The K(Si) defect in 3C-silicon carbide (1 × 10^20 defects per cm^3, each with charge +1 and 2 unpaired electrons, no phonon scattering by free carriers) was studied in HSE06 (partly with r²SCAN force constants) + T-matrix and Boltzmann transport (remark: the same calculation in r2SCAN missed its lab check on dopants that give free carriers; the defect's scattering is probably a little low; leaves out scattering by the defect's spin or reorientation; may not be converged in the phonon mesh), where its lattice contribution to the thermal conductivity at 200 K equals 281 W m-1 K-1, its lattice contribution to the thermal conductivity at 400 K equals 169 W m-1 K-1 and its lattice contribution to the thermal conductivity at 600 K equals 124 W m-1 K-1.